r2SCAN+rVV10 run on Ru(0001), with a quarter layer of O in hcp hollows (2×2), surface O atom (bonded to 3 Ru, and to Mo of the adsorbate; 0.4 Å above the adsorbate-free surface's top heavy atom) beside the adsorbed product of the step MoO2Cl2 → MoO2Cl* + Cl*, coverage 0.99 per nm² (remark: the product may have lower forms) finished: shortest bond length O-Ru = 2.09 Å, longest bond length O-Ru = 2.44 Å, bond length O-Mo (to the adsorbate) = 1.92 Å